## ordered HgS0.5Te0.5 (space group P3m1, trigonal)
PBEsol results
cell volume per atom: 29.9 A^3/atom